Crystal; Symmetry; Case; Functional; Remark; Result
4H-silicon carbide; -; O_i–Si_C pair, on the quasi-cubic site of C, net spin 1 μB at charge +3 and 0 μB at charge +2; hybrid DFT (HSE06); one charge is never the lowest (negative U); "(+2/+3) level relative to the valence band maximum 0.09 eV; (+2/+3) level's depth below the conduction band minimum 3.05 eV"
α-alumina; -; V_O–Zn_Al pair, in its lowest form at each charge; DFT (r2SCAN); not checked against measurements; "(0/+1) level relative to the valence band maximum 2.95 eV; ∂(ε(+1/0) − E_VBM)/∂P -15 meV/GPa; pressure coefficient of EC − ε(+1/0) 65 meV/GPa"
IGZO; P2/m; O_i–O_i pair, with its cations ordered, net spin 1 μB at charge -1 and 0 μB at charge -2; DFT (r2SCAN); "one charge is never the lowest (negative U); the pair isn't bound at some charges; this method missed its lab check"; "(-2/-1) level relative to the valence band maximum 1.24 eV; (-2/-1) level's depth below the conduction band minimum 0.55 eV"
rutile TiO2; P42/mnm; Fe on Ti's site, net spin 4 μB at charge 0 and 5 μB at charge -1; hybrid DFT (HSE06); depends on the cell's size; "acceptor ionization energy (-1/0) 0.62 eV; (-1/0) level's depth below the conduction band minimum 2.80 eV"
an extra Ir atom in amorphous ZrO2; -; mean over cells' lowest sites; HSE06 on r2SCAN geometries; "not checked against measurements; a learned potential made the glass"; "(+1/+3) level relative to the valence band maximum 2.83 eV; (-1/+1) level relative to the valence band maximum 3.54 eV"
ZrSiO4; I41/amd; Ru on Si's site; hybrid DFT (HSE06); "less sure for a partly filled d or f shell; the host's gap may be too narrow"; "(+1/+2) level relative to the valence band maximum 1.33 eV; (+1/+2) level's depth below the conduction band minimum 5.13 eV; (0/+1) level relative to the valence band maximum 2.42 eV; donor ionization energy (0/+1) 4.04 eV; acceptor ionization energy (-1/0) 3.67 eV; (-1/0) level's depth below the conduction band minimum 2.79 eV"
α-quartz silica; P3221; P_Si–Mg_Si pair, net spin 0 μB at charge +1 and 1 μB at charge 0, in a metastable form at charge 0; HISS; "it has rearranged away from the named sites; this method missed its lab check"; "(0/+1) level relative to the valence band maximum 1.90 eV; donor ionization energy (0/+1) 7.07 eV"
calcium fluoride; Fm-3m; Cr_i; hybrid DFT (HSE06); "a lower state may be missing; less sure for a partly filled d or f shell; the host's gap may be too narrow; this method missed its lab check"; "(-3/-1) level relative to the valence band maximum 8.95 eV; (-3/-1) level's depth below the conduction band minimum 0.49 eV"
hafnon (hafnium silicate); -; vanadium substitutional on Hf, net spin 0 μB at charge +1 and 1 μB at charge 0; hybrid DFT (HSE06); -; "(0/+1) level relative to the valence band maximum 1.14 eV; donor ionization energy (0/+1) 6.10 eV"
silicon; -; Ni_i–In_Si pair, net spin 1 μB at charge 0 and 0 μB at charge -1, in a metastable form at charge -1; DD-r2SCAN; -; "acceptor ionization energy (-1/0) 0.72 eV; (-1/0) level's depth below the conduction band minimum 0.43 eV"
extra Ir atom in methyl-doped organosilicate glass (SiCOH) at one CH3 to three Si; -; mean over cells' lowest sites; DD-PBE0 on r2SCAN geometries; "not checked against measurements; the glass is a bond-switching model"; "(0/+1) level relative to the valence band maximum 4.79 eV; acceptor ionization energy (-1/0) 6.55 eV"
interstitial O in amorphous In-Ga-Zn oxide (In:Ga:Zn = 2:1:2); -; at a site where it rests at charge 0 as a peroxide ion, with O bonded to Ga at 1.88 Å, In at 2.24 Å, and O bonded to In at 2.19 Å, In at 2.24 Å; HSE06 (relaxed in HSE06); "a learned potential made the glass; not checked against measurements, and a related check on crystals missed; one site in one model; includes a lasting rearrangement of the glass"; (-2/0) level relative to the valence band maximum 1.45 eV
rhombohedral molybdenum disulfide; -; Ba_Mo; r2SCAN+rVV10 with HSE06 band edges; -; "(-2/-1) level relative to the valence band maximum 1.04 eV; (-2/-1) level's depth below the conduction band minimum 0.38 eV"
aluminum nitride; -; Li_Al–Ca_Al pair, in its lowest form at each charge; hybrid DFT (HSE06); "its two charges lie on unlike sites or axes; not checked against measurements"; "(-2/0) level relative to the valence band maximum 1.67 eV; ∂(ε(0/-2) − E_VBM)/∂P 4 meV/GPa; pressure coefficient of EC − ε(0/-2) 39 meV/GPa"
Co atom inserted into amorphous TiSi2O6; -; mean over cells' lowest sites; HSE06 on r2SCAN geometries; "not checked against measurements; a learned potential made the glass; charge or spin leaves the guest in some cells; an electronic state is unsure; this method may prefer other sites"; acceptor ionization energy (-1/0) 4.59 eV
gallium nitride; -; H_i–Al_Ga pair, net spin 1 μB at charge 0 and 0 μB at charge -1; DD-r2SCAN; "one charge is never the lowest (negative U); the pair isn't bound at some charges"; "acceptor ionization energy (-1/0) 2.13 eV; (-1/0) level's depth below the conduction band minimum 1.56 eV"